1. InGaTe5 in I-4, (100) surface, 11.9 Å film: DFT (PBEsol) electron affinity 4.38 eV
2. SnGe in P-3m1, (10-10) surface, 3.7 Å film, hydrogen-capped: DFT (PBEsol) electron affinity 4.08 eV
3. chalcopyrite CGSe (110) surface in I-42d, #122, t_film = 7.9 Å: DFT (PBEsol) electron affinity 4.07 eV [lab value: CuGaSe2 (I-42d): electron affinity 4 eV]
4. Pd1 Si2 Ti1 (010) surface in Pmc21, #26, t_film = 4.8 Å: DFT (PBE) electron affinity 4.45 eV
5. InScS3 in P63/mmc, (10-10) surface, 10.8 Å film: DFT (PBE) electron affinity 4.79 eV
6. lithium gallium disulfide (100) surface in Pmn21, #31, t_film = 9.5 Å: DFT-LDA electron affinity 3.80 eV
7. Al2 Ga1 Sb3 (11-20) surface in P3m1, #156, t_film = 8.8 Å: DFT-LDA electron affinity 4.06 eV
8. Sn2SSe in Pmn21, (100) surface, 6.2 Å film: DFT (PBEsol) electron affinity 4.36 eV